Compound; Space group; Case; Method; Remark; Result
Ti2Ag3; Cmcm; -; PET-OMat-S (machine-learned potential); -; bulk modulus B_0 106 GPa
ReOF4; C2/c; -; PBEsol; -; theoretical VBM–CBM gap 0.88 eV
Lu2SnTe; I-42d; -; r2SCAN; -; mean atomic volume 39.5 Å^3/atom
cubic perovskite GeTiO3; -; -; MACE-MPA-0 (machine-learned potential); -; lowest optical-branch frequency at the BZ center (negative for an imaginary mode) -269.7 cm-1
SiO2 (silicon dioxide); P2_1; -; r2SCAN; doubtful; directional harmonic mean hole mass ⟨1/m_h*⟩⁻¹ 2.634 m_e
Mg6SnSiNF; F-43m; -; r2SCAN+SOC; -; mean atomic volume 16.4 Å^3/atom
C6H28N6S6Ge2; P-1; in the unit cell of C6H28N6S6Sn2; PBEsol; without LO-TO splitting; ω_max(Γ) 3280 cm-1
Zr2NbRh2; Immm; -; PET-OMat-S (machine-learned potential); -; "VRH shear modulus G 38.35 GPa; VRH Young's modulus 106.3 GPa; Voigt-Reuss-Hill Poisson ratio ν_VRH 0.386; longitudinal acoustic velocity (polycrystalline average) 4.964 km s⁻¹; v_t (polycrystal) 2.141 km s⁻¹; Debye temperature derived from elastic moduli 269.4 K"